pristine (010) facet of Pnma NiSi (smallest lattice constant b), surface Ni atom (bonded to 4 Si, and to Cl of the adsorbate; 0.1 Å above the adsorbate-free surface's top heavy atom) beside intact adsorbed Si2Cl6, θ = 0.89 nm⁻² by r2SCAN+rVV10 (remark: the thin slab distorts; the surface is metastable, as it has a lower form; at best metastable, as a reacted form is lower) => shortest Ni–Si bond length 2.23 angstrom, maximum Ni–Si bond length 2.36 angstrom, substrate–adsorbate bond distance d(Ni–Cl) 2.56 angstrom